DFT results

According to rev-vdW-DF2, the reaction AlH(N(CH3)2)2* → Al(N(CH3)2)2* + H* on Al-terminated D023-ZrAl3(110) has a TS Al···H distance (bond cleavage) of 3.02 Å, a ν‡ (magnitude of the imaginary frequency, fixed slab) of 316 1/cm, a q_Bader(ads) at the TS of -1.44 e and a zero-point energy correction to the forward activation energy of -0.07 eV.